First-principles data

Within DFT-PBEsol, ordered SrAuAs0.75P0.25 (Imm2) (biaxial ε∥ = -1%, (001) plane) is found to have a volume of 24.5 Å³ per atom.